First-principles data

Q: What does r2SCAN give for SrCaSi (No. 62)?
A: The mean electron mass is 0.25 m_e.